DFT results

| Compound | Space group | Functional | Result |
|---|---|---|---|
| Ba2AuIn3 | Cm | HSE | N(E) within ~0.2 eV of EF 0.578 states/eV per atom |
| Nb4Au | I4/m | GGA-PBEsol | N(E) within ~0.2 eV of EF 0.975 states/eV per atom; G_VRH 59.29 GPa; polycrystalline Young's modulus (Hill) 160.9 GPa; elastic constant C11 266.7 GPa; elastic constant C12 133.3 GPa; elastic constant C13 158.9 GPa |
| SbTe | I4/mmm | rVV10 | N(E) within ~0.2 eV of EF 0.403 states/eV per atom; mean magnitude of the group velocity on the Fermi surface 11.24 10⁵ m/s |
| HfTa2 | P6/mmm | HSE | N(E) within ~0.2 eV of EF 0.662 states/eV per atom; mean magnitude of the group velocity on the Fermi surface 4.891 10⁵ m/s |